Relaxed structures from a DFT study of one Cd atom on free-standing monolayer h-BN with a 21.8° tilt boundary of pentagons and heptagons, with N-N bonds

They can include metastable forms and reference structures, such as a clean host or a free molecule. Learned potentials proposed many of the starting structures, and made any amorphous part.

A slab (B48CdN48), relaxed in r2SCAN+rVV10:
97
Lattice="13.253 0 0 0 19.338 0 0 0 14" pbc="T T F"
N 2.94 0.003 5.338
N 9.565 0.003 5.297
B 10.428 1.11 5.441
B 10.428 18.232 5.425
N 5.176 0.715 5.526
N 11.803 0.717 5.483
B 3.803 1.107 5.482
B 3.804 18.233 5.458
N 5.176 18.625 5.51
N 11.803 18.625 5.474
B 1.546 0.001 5.597
B 8.173 0.001 5.585
B 12.819 1.682 5.749
N 3.311 2.393 5.73
N 9.938 2.395 5.698
N 3.311 16.943 5.681
N 9.938 16.943 5.665
B 6.194 17.656 5.737
B 12.819 17.656 5.724
N 0.976 17.977 5.742
N 7.605 17.978 5.742
N 0.976 1.359 5.766
N 7.605 1.36 5.761
B 6.194 1.681 5.764
B 1.885 16.817 5.833
B 8.513 16.817 5.828
B 1.885 2.518 5.876
B 8.513 2.519 5.863
N 5.699 16.28 5.929
N 12.325 16.281 5.922
N 5.699 3.054 5.975
N 12.325 3.054 5.963
B 4.287 3.4 6.013
B 10.913 3.401 5.996
B 4.287 15.933 5.959
B 10.912 15.935 5.953
N 1.416 15.483 6.116
N 8.043 15.484 6.118
N 8.044 3.85 6.166
N 1.415 3.85 6.169
B 0.003 4.126 6.223
B 6.631 4.126 6.227
B 0.003 15.207 6.174
B 6.631 15.207 6.177
N 3.805 4.714 6.343
N 10.432 4.713 6.336
N 3.805 14.618 6.284
N 10.432 14.621 6.286
B 2.369 4.916 6.413
B 8.996 4.916 6.408
B 2.369 14.416 6.355
B 8.996 14.418 6.357
N 6.162 5.466 6.522
N 12.788 5.466 6.519
B 4.756 13.555 6.531
B 11.383 13.557 6.532
N 6.162 13.866 6.469
N 12.788 13.867 6.469
B 4.757 5.778 6.584
B 11.383 5.777 6.58
N 1.89 13.109 6.709
N 8.517 13.11 6.712
N 1.89 6.224 6.764
N 8.517 6.223 6.762
B 0.469 6.522 6.804
B 7.096 6.522 6.805
N 4.293 12.217 6.835
N 10.919 12.219 6.837
B 0.469 12.812 6.757
B 7.096 12.812 6.758
N 4.293 7.118 6.878
N 10.919 7.117 6.875
B 2.865 7.249 7.043
B 9.491 7.249 7.041
B 5.202 11.076 7.028
B 11.828 11.076 7.028
B 2.865 12.087 6.999
B 9.491 12.088 7.001
N 6.612 7.876 7.09
N 13.238 7.876 7.089
B 5.202 8.262 7.052
B 11.829 8.261 7.051
N 6.612 11.461 7.059
N 13.238 11.461 7.058
N 4.653 9.67 7.173
N 11.28 9.67 7.172
B 0.981 8.841 7.403
B 7.609 8.841 7.404
B 3.212 9.671 7.399
B 9.839 9.671 7.399
B 0.981 10.501 7.386
B 7.608 10.501 7.387
N 2.38 10.847 7.443
N 9.007 10.847 7.443
N 2.38 8.496 7.469
N 9.007 8.495 7.469
Cd 10.723 0.042 8.703

A slab (B48CdN48), relaxed in r2SCAN+rVV10:
97
Lattice="13.253 0 0 0 19.338 0 0 0 14" pbc="T T F"
N 2.956 19.332 5.338
N 9.58 19.332 5.3
B 10.444 1.102 5.428
B 10.444 18.224 5.436
N 5.192 0.709 5.515
N 11.819 0.709 5.469
B 3.819 1.101 5.465
B 3.819 18.226 5.476
N 5.192 18.618 5.522
N 11.819 18.617 5.475
B 1.561 19.333 5.596
B 8.188 19.332 5.586
N 0.991 1.355 5.746
N 7.62 1.355 5.747
B 6.21 1.676 5.744
B 12.835 1.677 5.726
N 3.326 2.389 5.693
N 9.953 2.39 5.672
N 3.326 16.94 5.717
N 9.953 16.938 5.69
B 12.835 17.651 5.739
B 1.901 2.515 5.841
B 8.528 2.515 5.836
B 6.21 17.652 5.758
N 0.991 17.973 5.758
N 7.62 17.974 5.758
N 5.715 3.052 5.939
N 12.34 3.051 5.928
N 12.34 16.278 5.95
B 1.901 16.814 5.864
B 8.528 16.814 5.855
B 4.302 3.398 5.97
B 10.928 3.398 5.96
B 4.302 15.932 6
B 10.928 15.932 5.984
N 5.715 16.278 5.964
N 1.431 3.849 6.124
N 8.059 3.848 6.126
B 0.019 4.125 6.181
B 6.647 4.125 6.185
B 0.019 15.206 6.209
B 6.647 15.206 6.214
N 1.431 15.482 6.155
N 8.059 15.483 6.154
N 3.821 4.714 6.292
N 10.447 4.712 6.291
N 3.821 14.618 6.329
N 10.447 14.62 6.322
B 2.385 4.916 6.362
B 9.011 4.915 6.364
B 2.385 14.416 6.397
B 9.011 14.417 6.394
N 6.177 5.466 6.476
N 12.803 5.465 6.474
B 4.772 5.777 6.537
B 11.398 5.776 6.537
N 6.178 13.865 6.506
N 12.803 13.865 6.502
B 4.772 13.554 6.568
B 11.398 13.555 6.564
N 1.905 6.224 6.714
N 8.532 6.222 6.717
N 1.905 13.107 6.745
N 8.533 13.108 6.745
B 0.484 6.52 6.761
B 7.111 6.521 6.763
N 4.308 7.115 6.839
N 10.934 7.114 6.839
B 0.484 12.81 6.786
B 7.111 12.809 6.788
N 4.308 12.214 6.862
N 10.934 12.215 6.859
B 2.88 7.246 7.004
B 9.507 7.245 7.005
B 5.218 8.257 7.028
B 11.844 8.257 7.027
B 5.218 11.071 7.041
B 11.844 11.071 7.038
B 2.88 12.083 7.026
B 9.507 12.083 7.025
N 0 7.872 7.059
N 6.627 7.872 7.061
N 0 11.456 7.075
N 6.627 11.456 7.076
N 4.668 9.664 7.167
N 11.295 9.663 7.165
N 2.395 8.487 7.444
N 9.022 8.487 7.445
B 0.997 8.833 7.384
B 7.624 8.833 7.386
B 3.227 9.663 7.394
B 9.854 9.663 7.393
B 0.997 10.492 7.392
B 7.624 10.492 7.393
N 2.395 10.838 7.456
N 9.022 10.838 7.455
Cd 10.933 0.016 8.7

A slab (B48CdN48), relaxed in r2SCAN+rVV10:
97
Lattice="13.253 0 0 0 19.338 0 0 0 14" pbc="T T F"
N 2.96 19.329 5.338
N 9.584 19.33 5.299
B 10.447 1.099 5.437
B 10.447 18.221 5.429
N 5.196 0.705 5.52
N 11.822 0.706 5.477
B 3.823 1.097 5.474
B 3.823 18.223 5.467
N 5.196 18.615 5.516
N 11.822 18.614 5.472
B 1.565 19.329 5.596
B 8.192 19.329 5.585
B 12.838 1.672 5.738
N 3.33 2.385 5.711
N 9.957 2.385 5.688
N 3.33 16.934 5.698
N 9.957 16.934 5.673
B 6.213 17.647 5.746
B 12.838 17.647 5.729
N 0.995 17.968 5.748
N 7.624 17.969 5.748
N 0.995 1.351 5.756
N 7.624 1.35 5.755
B 6.213 1.672 5.754
B 1.904 16.808 5.846
B 8.532 16.808 5.838
B 1.904 2.51 5.859
B 8.532 2.51 5.852
N 12.344 3.046 5.947
N 5.718 16.272 5.943
N 12.344 16.272 5.932
N 5.719 3.046 5.958
B 4.306 3.393 5.992
B 10.932 3.392 5.981
B 4.306 15.926 5.976
B 10.932 15.926 5.963
N 1.435 3.843 6.148
N 8.062 3.842 6.148
N 1.435 15.475 6.131
N 8.062 15.476 6.131
B 0.023 4.119 6.204
B 6.65 4.119 6.208
B 0.023 15.199 6.187
B 6.65 15.199 6.191
N 3.825 4.707 6.32
N 10.451 4.705 6.317
N 3.825 14.611 6.302
N 10.451 14.613 6.298
B 2.388 4.909 6.389
B 9.015 4.908 6.389
B 2.388 14.409 6.372
B 9.015 14.41 6.371
N 6.181 5.459 6.501
N 12.807 5.459 6.498
B 4.776 13.547 6.546
B 11.402 13.548 6.544
N 6.181 13.858 6.484
N 12.807 13.859 6.482
B 4.776 5.771 6.562
B 11.402 5.77 6.56
N 1.909 6.217 6.74
N 8.536 6.216 6.742
N 1.909 13.101 6.724
N 8.536 13.102 6.725
B 0.488 6.514 6.784
B 7.115 6.514 6.786
N 4.312 12.209 6.847
N 10.938 12.21 6.845
B 0.488 12.804 6.769
B 7.115 12.804 6.771
N 4.312 7.11 6.859
N 10.938 7.109 6.858
B 2.884 7.241 7.024
B 9.51 7.24 7.024
B 5.221 8.253 7.041
B 11.848 8.252 7.039
B 5.221 11.067 7.033
B 11.847 11.067 7.032
B 2.884 12.078 7.011
B 9.51 12.079 7.011
N 0.004 7.867 7.074
N 6.631 7.868 7.076
N 0.004 11.452 7.065
N 6.631 11.452 7.067
N 4.672 9.66 7.17
N 11.299 9.66 7.168
B 1 8.831 7.393
B 7.628 8.831 7.394
B 3.231 9.661 7.396
B 9.858 9.661 7.395
B 1 10.49 7.389
B 7.628 10.49 7.39
N 2.399 10.836 7.45
N 9.026 10.837 7.449
N 2.399 8.485 7.456
N 9.026 8.485 7.456
Cd 10.873 19.307 8.701

A slab (B48CdN48), relaxed in r2SCAN+rVV10:
97
Lattice="13.253 0 0 0 19.338 0 0 0 14" pbc="T T F"
N 2.952 0.006 5.343
N 9.577 0.007 5.306
B 10.44 18.235 5.428
N 5.188 0.717 5.537
N 11.816 0.72 5.49
B 3.815 1.109 5.498
B 10.44 1.113 5.454
B 3.815 18.235 5.453
N 5.188 18.627 5.509
N 11.815 18.628 5.475
B 1.558 0.002 5.606
B 8.185 0.003 5.594
N 9.95 2.396 5.721
N 3.323 16.944 5.669
N 9.95 16.945 5.662
B 6.206 17.657 5.732
B 12.832 17.658 5.723
N 0.988 17.978 5.743
N 7.617 17.98 5.742
N 0.987 1.359 5.787
N 7.617 1.36 5.778
B 6.206 1.681 5.782
B 12.832 1.682 5.769
N 3.323 2.392 5.759
B 1.898 16.817 5.825
B 8.525 16.819 5.824
B 1.897 2.517 5.905
B 8.525 2.519 5.886
B 4.298 15.933 5.945
B 10.924 15.936 5.946
N 5.711 16.28 5.916
N 12.337 16.282 5.917
N 5.711 3.053 6.002
N 12.337 3.053 5.991
B 4.298 3.398 6.044
B 10.925 3.4 6.024
N 1.428 15.483 6.105
N 8.055 15.484 6.106
N 1.427 3.848 6.205
N 8.055 3.848 6.194
B 0.015 15.208 6.165
B 6.643 15.206 6.163
B 0.015 4.124 6.257
B 6.643 4.125 6.255
B 2.381 14.416 6.341
B 9.008 14.418 6.345
N 3.817 14.617 6.268
N 10.444 14.621 6.275
N 3.817 4.711 6.378
N 10.444 4.711 6.368
B 2.381 4.913 6.448
B 9.008 4.914 6.438
N 6.174 5.465 6.55
B 4.768 13.555 6.516
B 11.394 13.557 6.523
N 6.174 13.865 6.454
N 12.8 13.867 6.459
N 12.8 5.464 6.553
B 4.769 5.776 6.612
B 11.395 5.776 6.61
B 0.481 12.813 6.748
B 7.108 12.812 6.745
N 1.902 13.109 6.696
N 8.529 13.11 6.699
N 1.902 6.222 6.796
N 8.529 6.223 6.789
B 0.481 6.521 6.834
B 7.108 6.522 6.828
N 4.304 12.218 6.824
N 10.931 12.22 6.83
N 4.304 7.117 6.901
N 10.931 7.117 6.899
B 5.214 11.077 7.023
B 11.84 11.078 7.026
B 2.877 12.088 6.989
B 9.503 12.089 6.993
B 2.877 7.25 7.066
B 9.503 7.25 7.062
N 6.624 7.878 7.105
N 13.25 7.877 7.111
B 5.214 8.263 7.066
B 11.841 8.262 7.068
N 6.624 11.462 7.051
N 13.25 11.463 7.053
N 4.665 9.672 7.177
N 11.292 9.672 7.178
B 0.993 8.845 7.415
B 7.62 8.845 7.411
B 3.224 9.674 7.403
B 9.85 9.674 7.403
B 0.993 10.504 7.385
B 7.62 10.504 7.384
N 2.392 10.85 7.438
N 9.018 10.85 7.439
N 2.392 8.499 7.483
N 9.019 8.499 7.479
Cd 11 0.011 8.694

A slab (B48CdN48), relaxed in r2SCAN+rVV10:
97
Lattice="13.253 0 0 0 19.338 0 0 0 14" pbc="T T F"
Cd 12.964 0.021 4.486
N 2.928 19.336 7.39
N 9.558 19.336 7.395
B 3.792 1.105 7.515
B 10.419 1.106 7.519
B 3.792 18.229 7.515
B 10.419 18.231 7.545
B 8.161 0 7.646
N 5.165 0.713 7.561
N 11.792 0.713 7.588
N 5.165 18.621 7.559
N 11.792 18.625 7.605
B 1.535 -0.001 7.655
N 3.3 2.394 7.743
N 9.928 2.398 7.73
N 0.967 1.361 7.812
N 7.593 1.363 7.786
B 6.182 1.683 7.78
B 12.811 1.685 7.802
N 3.3 16.94 7.752
N 9.927 16.944 7.781
B 6.182 17.655 7.799
B 12.811 17.654 7.827
N 0.967 17.976 7.824
N 7.592 17.978 7.811
B 1.876 2.522 7.893
B 8.501 2.525 7.873
B 1.876 16.815 7.912
B 8.501 16.818 7.918
N 5.688 3.06 7.972
N 12.315 3.061 7.981
B 4.276 3.406 8.009
B 10.903 3.408 8.005
B 4.276 15.932 8.035
N 5.688 16.279 8.002
N 12.315 16.281 8.026
B 10.903 15.935 8.059
N 1.406 3.858 8.168
N 8.032 3.86 8.151
B 6.62 4.136 8.213
B 13.247 4.136 8.223
N 1.406 15.483 8.204
N 8.031 15.484 8.205
N 3.795 4.722 8.331
N 10.421 4.724 8.323
B 6.62 15.207 8.257
B 13.247 15.207 8.267
B 2.359 4.925 8.404
B 8.985 4.926 8.392
B 2.359 14.416 8.44
B 8.985 14.418 8.448
N 3.795 14.619 8.366
N 10.421 14.62 8.381
N 6.151 5.476 8.506
N 12.778 5.476 8.512
B 4.746 5.786 8.573
B 11.372 5.787 8.572
B 4.746 13.555 8.611
B 11.372 13.556 8.621
N 6.151 13.866 8.551
N 12.778 13.866 8.558
N 8.506 6.233 8.749
N 1.88 6.232 8.758
B 0.459 6.529 8.805
B 7.085 6.529 8.798
B 0.459 12.811 8.84
B 7.085 12.811 8.839
N 1.88 13.109 8.794
N 8.506 13.11 8.798
N 4.282 7.123 8.881
N 10.908 7.123 8.879
N 4.282 12.217 8.911
N 10.908 12.217 8.917
B 9.48 7.253 9.047
B 2.854 7.252 9.052
N 6.601 7.878 9.105
N 13.228 7.878 9.11
B 5.192 8.263 9.074
B 11.818 8.264 9.076
B 5.191 11.074 9.092
B 11.818 11.074 9.095
N 6.601 11.459 9.13
N 13.228 11.458 9.132
B 2.854 12.085 9.077
B 9.48 12.086 9.082
N 4.642 9.668 9.219
N 11.268 9.668 9.221
B 0.972 8.837 9.443
B 7.597 8.836 9.44
N 2.37 8.49 9.505
N 8.996 8.489 9.501
B 3.202 9.666 9.451
B 9.828 9.666 9.451
B 0.972 10.496 9.451
B 7.597 10.496 9.45
N 2.37 10.842 9.513
N 8.996 10.842 9.514

A slab (B48CdN48), relaxed in r2SCAN+rVV10:
97
Lattice="13.253 0 0 0 19.338 0 0 0 14" pbc="T T F"
Cd 12.976 0.094 4.476
N 2.925 -0.001 7.379
N 9.556 -0.001 7.382
B 3.789 1.102 7.532
B 10.416 1.102 7.547
B 3.789 18.227 7.48
B 10.417 18.227 7.495
N 5.162 18.619 7.534
N 5.162 0.71 7.567
N 11.79 0.708 7.603
N 11.79 18.619 7.57
B 1.533 19.332 7.648
B 8.159 19.332 7.636
N 3.298 16.933 7.687
N 9.925 16.933 7.693
B 6.18 17.646 7.748
N 0.965 1.352 7.84
N 7.59 1.353 7.818
B 6.18 1.674 7.815
B 12.809 1.674 7.842
N 3.298 2.385 7.794
N 9.925 2.386 7.798
B 1.874 16.806 7.847
B 8.499 16.806 7.838
B 12.809 17.645 7.774
N 0.965 17.968 7.784
N 7.59 17.968 7.763
B 1.873 2.511 7.947
B 8.499 2.511 7.936
N 5.686 16.268 7.924
N 12.313 16.268 7.941
N 5.686 3.047 8.035
B 4.273 15.921 7.954
B 10.9 15.921 7.963
N 12.313 3.046 8.053
B 4.274 3.392 8.077
B 10.9 3.392 8.085
N 1.403 15.469 8.116
N 8.029 15.469 8.107
N 1.403 3.842 8.245
N 8.029 3.843 8.234
B 6.617 15.192 8.165
B 13.245 15.192 8.176
B 6.617 4.119 8.29
B 13.245 4.119 8.302
B 2.357 14.402 8.348
B 8.983 14.402 8.345
N 3.793 14.604 8.273
N 10.419 14.604 8.276
N 3.793 4.705 8.412
N 10.419 4.706 8.413
B 2.357 4.908 8.484
B 8.983 4.908 8.478
B 4.743 13.541 8.522
B 11.37 13.541 8.527
N 6.149 13.851 8.457
N 12.775 13.851 8.464
N 6.149 5.46 8.585
N 12.776 5.459 8.593
B 4.743 5.771 8.647
B 11.37 5.771 8.65
N 1.877 13.096 8.705
N 8.504 13.096 8.703
N 1.878 6.217 8.833
N 8.504 6.217 8.827
N 4.279 12.206 8.838
N 10.906 12.206 8.841
B 0.457 12.799 8.758
B 7.083 12.799 8.754
B 0.457 6.516 8.871
B 7.083 6.516 8.865
N 4.279 7.111 8.937
N 10.906 7.111 8.938
B 5.189 11.067 9.045
B 11.816 11.067 9.047
B 2.852 12.077 9.006
B 9.478 12.078 9.006
B 2.852 7.244 9.104
B 9.478 7.244 9.102
N 6.599 7.871 9.144
N 13.226 7.871 9.148
B 5.189 8.256 9.101
B 11.816 8.256 9.104
N 6.599 11.452 9.07
N 13.225 11.452 9.074
N 4.64 9.664 9.208
N 11.266 9.664 9.21
B 3.199 9.668 9.438
B 9.825 9.668 9.438
B 0.969 10.497 9.416
B 7.595 10.497 9.413
N 2.368 8.493 9.524
N 8.994 8.493 9.522
B 0.969 8.838 9.454
B 7.595 8.838 9.451
N 2.368 10.844 9.468
N 8.993 10.844 9.467

A slab (B48CdN48), relaxed in r2SCAN+rVV10:
97
Lattice="13.253 0 0 0 19.338 0 0 0 14" pbc="T T F"
Cd 13.001 19.314 4.481
N 2.929 19.335 7.386
N 9.559 19.335 7.387
B 3.793 1.105 7.503
B 10.421 1.105 7.515
B 3.793 18.23 7.524
B 10.421 18.23 7.537
B 8.163 -0.001 7.643
N 5.166 0.713 7.552
N 11.794 0.712 7.585
N 5.166 18.622 7.565
N 11.794 18.623 7.598
B 1.537 -0.001 7.655
N 3.302 2.396 7.728
N 9.929 2.396 7.731
N 0.969 1.361 7.809
N 7.594 1.362 7.787
B 6.184 1.683 7.777
B 12.812 1.684 7.802
N 3.302 16.943 7.77
N 9.929 16.943 7.774
B 6.184 17.655 7.804
B 12.812 17.655 7.828
N 0.969 17.977 7.831
N 7.594 17.977 7.81
B 1.878 2.523 7.887
B 8.503 2.523 7.877
B 1.877 16.817 7.925
B 8.503 16.817 7.915
N 5.69 3.06 7.968
N 12.317 3.059 7.983
B 4.277 3.406 8.002
B 10.904 3.406 8.009
B 4.277 15.935 8.048
N 5.69 16.281 8.011
N 12.317 16.282 8.027
B 10.904 15.935 8.057
N 1.407 3.857 8.167
N 8.033 3.858 8.156
B 6.621 4.134 8.214
B 13.249 4.134 8.226
N 1.407 15.485 8.215
N 8.033 15.484 8.205
N 3.796 4.721 8.328
N 10.423 4.722 8.33
B 6.621 15.208 8.262
B 13.249 15.208 8.274
B 2.361 4.924 8.402
B 8.987 4.924 8.397
B 8.987 14.418 8.448
N 3.797 14.62 8.378
N 10.423 14.62 8.381
N 6.153 5.475 8.508
N 12.779 5.475 8.516
B 2.361 14.418 8.452
B 4.747 5.785 8.573
B 11.374 5.785 8.577
B 4.747 13.556 8.62
B 11.374 13.557 8.624
N 6.153 13.867 8.556
N 12.78 13.868 8.565
N 1.881 6.231 8.757
N 8.508 6.231 8.753
B 0.46 6.528 8.805
B 7.087 6.528 8.799
B 0.46 12.812 8.848
B 7.087 12.812 8.843
N 1.882 13.111 8.805
N 8.508 13.11 8.801
N 4.284 7.122 8.88
N 10.91 7.122 8.882
N 4.283 12.218 8.918
N 10.91 12.218 8.92
B 2.856 7.252 9.048
B 9.482 7.252 9.047
N 6.603 7.878 9.104
N 13.229 7.878 9.108
B 5.193 8.263 9.073
B 11.819 8.263 9.076
B 5.193 11.075 9.096
B 11.82 11.075 9.099
N 6.603 11.46 9.134
N 13.229 11.459 9.138
B 2.856 12.086 9.086
B 9.482 12.086 9.085
N 4.644 9.668 9.22
N 11.27 9.668 9.222
B 0.973 8.837 9.439
B 7.599 8.837 9.436
B 3.203 9.666 9.45
B 9.829 9.666 9.449
N 2.372 8.49 9.496
N 8.997 8.49 9.495
B 0.973 10.496 9.454
B 7.599 10.496 9.451
N 2.372 10.842 9.519
N 8.998 10.842 9.517

A slab (B48CdN48), relaxed in r2SCAN+rVV10:
97
Lattice="13.253 0 0 0 19.338 0 0 0 14" pbc="T T F"
N 11.809 0.849 5.62
B 12.752 1.756 6.021
B 10.496 1.089 6.08
N 9.912 2.412 6.236
B 3.776 1.078 6.32
N 2.902 19.304 6.303
N 5.156 0.697 6.411
N 0.916 1.381 6.443
N 3.286 2.386 6.445
B 1.859 2.53 6.549
B 8.51 2.527 6.538
B 3.785 18.22 6.523
N 5.166 18.611 6.52
B 1.491 19.317 6.544
N 7.615 1.356 6.576
B 6.194 1.665 6.555
N 12.297 3.09 6.623
B 10.859 3.431 6.558
B 8.258 0.021 6.733
N 9.702 0.052 6.741
N 5.686 3.051 6.684
B 4.272 3.398 6.701
N 1.394 3.873 6.812
N 8.028 3.863 6.828
N 3.288 16.957 6.842
B 6.208 17.684 6.834
B 6.616 4.129 6.913
B 13.241 4.161 6.897
N 7.627 18.021 6.935
N 3.789 4.72 7.01
N 10.405 4.734 6.96
B 1.856 16.837 7.015
N 0.928 18.006 6.975
B 2.356 4.93 7.079
B 8.97 4.934 7.059
B 4.281 15.952 7.09
N 5.7 16.306 7.051
N 6.145 5.468 7.218
N 12.769 5.481 7.224
B 8.531 16.873 7.155
B 4.741 5.778 7.283
B 11.358 5.783 7.27
B 6.632 15.226 7.277
N 1.407 15.493 7.287
N 8.046 15.51 7.277
N 12.317 16.278 7.291
N 9.949 17.041 7.315
B 10.5 18.359 7.332
N 3.802 14.627 7.385
B 13.249 15.199 7.356
B 10.903 15.975 7.376
B 12.79 17.668 7.377
N 1.875 6.223 7.475
N 8.497 6.227 7.462
B 0.455 6.524 7.541
B 7.077 6.518 7.529
N 12.78 13.843 7.541
N 6.158 13.869 7.514
B 2.364 14.42 7.455
B 8.987 14.426 7.487
N 10.42 14.625 7.47
N 4.277 7.107 7.624
N 10.9 7.106 7.628
B 11.372 13.545 7.604
B 4.753 13.554 7.572
N 1.885 13.093 7.742
N 8.505 13.095 7.74
B 2.852 7.234 7.8
B 9.471 7.235 7.794
N 4.286 12.203 7.821
N 10.907 12.191 7.825
B 0.463 12.786 7.772
B 7.086 12.8 7.762
N 6.595 7.857 7.874
N 13.224 7.858 7.891
B 5.187 8.244 7.853
B 11.812 8.241 7.865
N 11.81 18.555 7.918
N 4.641 9.642 8.042
B 11.817 11.046 7.966
B 5.192 11.054 7.958
N 6.601 11.436 8.005
N 13.229 11.424 8.016
B 2.859 12.064 7.985
B 9.478 12.061 7.984
N 11.264 9.636 8.052
Cd 12.383 1.191 8.237
B 7.591 8.805 8.237
N 2.369 8.454 8.296
N 8.989 8.454 8.29
B 0.971 8.804 8.252
B 3.202 9.633 8.277
B 9.822 9.631 8.277
B 0.974 10.459 8.31
B 7.593 10.463 8.297
N 2.373 10.805 8.38
N 8.992 10.803 8.375

A slab (B48CdN48), relaxed in r2SCAN+rVV10:
97
Lattice="13.253 0 0 0 19.338 0 0 0 14" pbc="T T F"
N 3.356 2.344 5.247
B 3.855 1.031 5.254
N 2.984 19.259 5.323
B 1.921 2.514 5.4
B 4.329 3.37 5.449
N 1.446 3.879 5.413
N 5.229 0.651 5.473
N 12.348 3.083 5.483
B 0.028 4.166 5.464
N 5.741 3.011 5.574
B 10.929 3.352 5.619
N 3.839 4.722 5.592
N 10.443 4.713 5.621
B 2.4 4.946 5.575
N 12.804 5.524 5.618
N 1.021 1.395 5.666
B 6.247 1.624 5.684
N 8.075 3.82 5.704
B 6.665 4.104 5.697
B 9.016 4.913 5.745
B 11.395 5.8 5.746
B 1.641 0.035 5.819
B 12.834 1.745 5.815
N 6.184 5.466 5.837
B 4.781 5.786 5.846
N 1.911 6.274 5.836
B 3.815 18.212 5.776
N 5.206 18.596 5.767
N 9.982 2.287 5.869
B 8.56 2.469 5.859
B 0.486 6.57 5.898
N 7.643 1.326 6.008
N 8.529 6.242 5.986
B 7.111 6.526 6.09
N 4.311 7.13 6.132
N 10.928 7.136 6.08
B 2.878 7.266 6.213
B 6.208 17.703 6.215
B 9.505 7.249 6.283
N 13.246 7.897 6.279
B 11.835 8.262 6.341
N 3.302 17.018 6.323
N 11.913 0.856 6.405
N 6.618 7.863 6.443
B 5.209 8.251 6.442
N 5.691 16.335 6.448
B 8.229 0.054 6.488
B 10.529 1.096 6.459
B 6.609 15.241 6.525
N 8.022 15.521 6.502
B 4.276 16.008 6.55
N 7.608 18.039 6.463
N 1.146 18.217 6.539
N 8.488 13.084 6.636
B 8.953 14.428 6.58
N 2.376 8.471 6.72
B 0.981 8.814 6.707
N 4.65 9.642 6.736
N 11.286 9.646 6.655
B 11.83 11.053 6.746
N 10.916 12.21 6.707
B 7.067 12.792 6.708
N 6.134 13.881 6.651
N 10.384 14.64 6.712
B 8.468 16.882 6.679
B 1.885 16.989 6.658
N 9.019 8.449 6.816
B 7.618 8.79 6.82
B 5.185 11.05 6.822
N 6.596 11.419 6.836
B 9.479 12.052 6.794
B 4.73 13.585 6.8
B 11.37 13.572 6.781
N 3.781 14.685 6.835
B 3.205 9.623 6.909
B 9.846 9.618 6.878
N 13.231 11.439 6.898
N 4.277 12.216 6.896
N 12.772 13.903 6.939
N 9.583 0.129 7.041
B 0.976 10.437 7.019
B 7.605 10.432 6.995
B 0.461 12.817 6.952
N 1.873 13.145 7.03
B 2.338 14.511 6.963
N 1.372 15.632 7.043
N 9.004 10.77 7.066
B 2.851 12.076 7.051
N 2.367 10.768 7.177
B 13.236 15.244 7.215
B 10.742 15.922 7.168
N 9.817 17.02 7.178
N 12.141 16.118 7.69
B 10.189 18.329 7.665
Cd 13.043 19.157 7.795
B 11.904 17.215 8.441
N 11.22 18.299 8.753

A slab (B48CdN48), relaxed in r2SCAN+rVV10:
97
Lattice="13.253 0 0 0 19.338 0 0 0 14" pbc="T T F"
N 2.952 -0.001 5.336
N 9.576 -0.001 5.298
B 10.44 1.108 5.418
B 10.44 18.231 5.445
N 5.188 0.715 5.509
N 11.815 0.716 5.463
B 3.815 1.107 5.456
B 3.815 18.233 5.48
N 5.188 18.625 5.524
N 11.815 18.624 5.481
B 1.557 0.001 5.594
B 8.184 0.001 5.584
N 0.987 1.362 5.737
N 7.616 1.362 5.738
B 6.206 1.684 5.734
B 12.831 1.684 5.716
N 3.322 2.397 5.679
N 9.949 2.398 5.653
N 3.323 16.947 5.725
N 9.949 16.947 5.705
B 12.831 17.659 5.746
B 1.897 2.523 5.829
B 8.524 2.523 5.82
B 6.206 17.659 5.763
N 0.987 17.98 5.762
N 7.616 17.981 5.763
N 5.711 3.06 5.924
N 12.336 3.059 5.912
B 10.924 3.406 5.942
B 1.897 16.821 5.87
B 8.524 16.822 5.865
B 4.298 3.406 5.957
B 4.298 15.939 6.005
B 10.924 15.94 5.995
N 5.711 16.286 5.971
N 12.336 16.286 5.961
N 1.427 3.857 6.111
N 8.055 3.856 6.111
B 0.015 4.133 6.166
B 6.643 4.133 6.171
B 0.015 15.213 6.216
B 6.643 15.213 6.221
N 1.427 15.489 6.16
N 8.055 15.49 6.162
N 3.817 4.721 6.282
N 10.444 4.719 6.277
B 9.008 4.922 6.349
N 3.817 14.625 6.33
N 10.444 14.627 6.329
B 2.381 4.923 6.351
B 2.381 14.423 6.4
B 9.008 14.424 6.401
N 6.174 5.473 6.463
N 12.8 5.473 6.46
B 4.768 5.784 6.526
B 11.394 5.783 6.522
N 6.174 13.872 6.513
N 12.8 13.873 6.51
B 4.768 13.561 6.572
B 11.394 13.562 6.571
N 1.901 6.23 6.703
N 8.529 6.23 6.703
B 0.48 6.528 6.747
B 7.107 6.528 6.75
N 4.304 7.122 6.828
N 10.931 7.122 6.824
B 0.48 12.817 6.793
B 7.108 12.817 6.796
N 1.902 13.115 6.751
N 8.529 13.116 6.753
N 4.304 12.222 6.867
N 10.931 12.222 6.865
B 2.876 7.253 6.991
B 9.503 7.252 6.99
N 6.623 7.879 7.049
N 13.249 7.879 7.046
B 5.214 8.264 7.019
B 11.84 8.264 7.015
B 5.214 11.078 7.043
B 11.84 11.078 7.04
B 2.876 12.09 7.031
B 9.503 12.09 7.031
N 6.624 11.463 7.082
N 13.25 11.463 7.078
N 4.665 9.67 7.164
N 11.291 9.67 7.16
N 2.391 8.493 7.433
N 9.018 8.493 7.432
B 0.993 8.839 7.375
B 7.62 8.839 7.376
B 3.223 9.669 7.39
B 9.85 9.669 7.387
B 0.993 10.498 7.392
B 7.62 10.498 7.394
N 2.391 10.844 7.459
N 9.019 10.844 7.458
Cd 10.902 0.075 8.702
